{"compound": "HfSi5N8", "space_group": "F-43m", "method": "PET-OMAD-S (machine-learned potential)", "lowest q = 0 optical phonon frequency ν_opt (minus sign if imaginary) [1/cm]": 189.1}
{"compound": "Sn2CdMgO6", "space_group": "R3", "system": "pressurized to 4 GPa", "method": "HSEsol", "theoretical direct gap E_g,dir [eV]": 3.295}
{"compound": "ZrBaTe6", "space_group": "Amm2", "system": "(001)-plane biaxial strain: +1.5%", "method": "PBE+D3(BJ)", "maximum first-shell bond length around zirconium [angstrom]": 3.226, "strain perpendicular to the (001) plane [%]": -0.874}
{"compound": "CaPb5SnGeO2", "space_group": "Amm2", "method": "DFT-PBEsol", "lowest q = 0 optical phonon frequency ν_opt (minus sign if imaginary) [1/cm]": -66.48}
{"compound": "GaB3SbN3", "space_group": "R3m", "method": "WC", "remark": "doubtful: it includes the strain energy of another functional's geometry", "formation energy from the elements [eV per atom]": -0.39}
{"compound": "RbSnBr3", "space_group": "Pm-3m", "system": "at 2 GPa", "method": "DFT (LDA)", "a-axis length [angstrom]": 5.515, "ρ [g/cc]": 4.395, "average nearest-neighbor distance ⟨d_NN⟩ [angstrom]": 2.986, "mean bond length between the Sn site and its 6 nearest neighbours [angstrom]": 2.757}
{"compound": "Al", "space_group": "Fm-3m", "method": "DFT-PBEsol", "DOS near E_F (about ±0.2 eV) [states/eV per atom]": 0.400, "average electron speed at the Fermi level [10⁵ m/s]": 14.99}
{"compound": "ZrHfSeS3O2", "system": "two-dimensional structure", "method": "DFT-PBEsol", "remark": "doubtful", "ionization potential [eV]": 5.16}